Computed values

Crystal, Space group, Case, lab value, Functional, Remark, Result
C30H28Co2N6O10 (001) surface, P-1, "N-terminated, with 2 H beneath", -, r²SCAN+rVV10, -, filled surface states above valence top 0.11 eV; empty surface states below conduction bottom 0.11 eV; tensile surface stress averaged over directions 0.5 N/m
MoSn2 (10-10) surface, P6_222, "terminated by a half layer of Mo2Sn4, with Sn beneath", -, r2SCAN, -, surface energy 1.19 J/m2
CuAuF5 (01-1) surface, P-1, "F-terminated, with F and CuAuF beneath", -, r2SCAN, -, empty surface states below conduction bottom 0.29 eV; tensile surface stress averaged over directions 1.2 N/m
Zn2GeSiN4, I-4, "Li replacing Zn, on the 2c site with fractional coordinates (0, 0.5, 0.25)", -, DD-RSH-CAM, further charges may be stable, transition level above valence band (0/-1) 1.19 eV; transition level below conduction band (0/-1) 3.40 eV
TaS4, C2/c, "(10-1) surface, ending in S over 2 S and S, from the bulk band edges", -, HSE06, -, electron affinity 3.52 eV
Ca2GeO4, Pnma, "Li on Ca's site, site 4a at 0 0 0", -, DD-RSH-CAM, further charges may be stable, emission width at 300 K (electron capture at charge 0) 0.80 eV
Nb6Sn5 (011) surface, Immm, "terminated by 2 Sn, with 2 Nb beneath", -, r2SCAN, -, work function 4.62 eV
Zr3C2O (001) surface, C2/m, "terminated by 3 Zr, with 3 C beneath", -, r2SCAN, -, work function 4.52 eV
Lu2WO6, P2_12_12_1, -, -, r²SCAN with HSE06 band edges, only lower bounds, n type limit below conduction band 0.48 eV
RhB, P63/mmc, "(10-12) surface, ending in Rh over 2 B", -, r2SCAN, -, tensile surface stress averaged over directions 4.2 N/m
Ba3Zr2TiO9 (10-10) surface, P-3m1, "terminated by a half layer of O, with BaTiO beneath and, on the other side, terminated by a half layer of O, with BaZrO, 2 O and BaZrO beneath", -, r2SCAN, -, mean surface energy 1.21 J/m²; mean tensile surface stress averaged over directions -0.2 N/m
ordered Hf0.5Zr0.5O2, Pc, "oxygen–hafnium divacancy (Vac_O–Vac_Hf), ordered mixed crystal", -, PBE0, v_Hf–v_O(-4) may not be converged, transition level above valence band (-3/-4) 5.71 eV
BaZnP2O7 (010) surface, P-1, "ZnO2-terminated, with O beneath, from the bulk band edges", -, r2SCAN, -, electron affinity 1.99 eV
4H-ZnS (10-10) surface, -, "ZnS-terminated, with Zn2S2 beneath, from the bulk band edges", ZnS (phase not stated): electron affinity 3.9 eV (300 K), HSE06, -, electron affinity 3.40 eV
CaAgVO4, Pnma, -, -, r2SCAN, -, energy above hull 0.0 meV/atom; cohesive energy 5.41 eV/atom; density 4.50 g/cm³
Ti2Pt2SnSi, Pm, "N on Si's site, site 1a at 0.25 0 0.24", -, r²SCAN with HSE06 band edges, further charges may be stable, emission width at 300 K (hole capture at charge -2) 0.18 eV
ordered Mg0.25Zn0.75S, P-43m, N replacing S, -, HSE06, -, transition level above valence band (0/-1) 0.56 eV; transition level below conduction band (0/-1) 3.01 eV
α-quartz SiO2, -, "vacancy-assisted diffusion of substitutional S on O sites, neutral charge state", -, HSE06, At the highest saddle the closed shell isn't the lowest electronic state, migration barrier (along [0 0 1]) 5.32 eV; top of the highest hop in which the guest moves 4.23 eV
MnPd7P2 (103) surface, I4/mmm, "Pd-terminated, with Pd, Pd and MnP2 beneath", -, r2SCAN, -, work function 4.48 eV
calcite-type FeBO3, R-3c, "(10-14) surface, ending in O over FeBO, from the bulk band edges", -, r²SCAN+U, -, electron affinity 5.15 eV
LaPdSbO6, P312, Zr replacing La, -, r²SCAN with HSE06 band edges, further charges may be stable, transition level above valence band (+1/0) 2.46 eV; transition level below conduction band (+1/0) 1.09 eV
Ag2GaBS4, I-4, interstitial H atom, -, HSE06, -, transition level above valence band (+1/-1) 1.44 eV; transition level below conduction band (+1/-1) 1.38 eV
pyrochlore Tm2Ti2O7, -, Mn replacing Ti, -, r²SCAN with HSE06 band edges, "further charges may be stable; Its formation energy is below zero at every Fermi level, so either the crystal takes up this defect in bulk, or a competing phase that would limit it isn't listed", zero phonon line (hole capture at charge -1) 3.04 eV; relaxation energy (hole capture at charge -1) 1.00 eV; mean phonon energy (hole capture at charge -1) 73 meV; lower bound on the Huang Rhys factor (hole capture at charge -1) 13.7; classical barrier to nonradiative capture (hole capture at charge -1) 1.04 eV; emission peak if radiative (hole capture at charge -1) 2.04 eV
ordered Ge0.75Si0.25O2, P3_221, "Sb replacing Ge, 3a position, fractional coordinates 0.27, 0, 2/3", -, r²SCAN with HSE06 band edges, -, unpaired electrons (charge +1) 0.00; unpaired electrons (charge 0) 1; unpaired electrons (charge -1) 0.00